Simulation summary

KBaSb in P-62m by DFT-PBEsol → Debye temperature ΘD from the average sound velocity 175.4 K
SrNi2Ga5 in Immm by DFT-r2SCAN → Debye temperature ΘD from the average sound velocity 355.6 K